DFT results

SOGGA predicts that Ce4Cu4O4TeS3 in I4mm has a largest single-site spin moment (m_max) of 0.868 μ_B.

r2SCAN+rVV10 gives a neutral Ag_{Ni} center (site 3 of 4) in Ni4AuAgIn6 intermetallic in No. 10 (calculated in a cell of 36 atoms) a DOS within ~0.4 eV of EF of 0.413 states/eV per atom.

DFT-r2SCAN predicts that Co substituting for Cu in PdCu4Sb in F-43m (1 in 16) has an energy of substitution of 0.61 eV.

r2SCAN+D3(BJ) predicts that the (100) facet of silver thiogallate (AgGaS2) in No. 31 (7.8 Å thick layer) has an ionization potential of 5.90 eV.